Calculated properties

| crystal | system | method | remark | net spin magnetisation [μB] |
|---|---|---|---|---|
| one B atom on free-standing monolayer H-phase MoS₂ with the closest cross-face pair of S vacancies | at the transition state for permeation | r2SCAN+rVV10 | bonds of the sheet break open | 1 |